r2SCAN gives monoclinic Nb6C5 in C2/m a density of electronic states g(E) within roughly 0.4 eV on either side of the Fermi level of 0.345 states/eV per atom.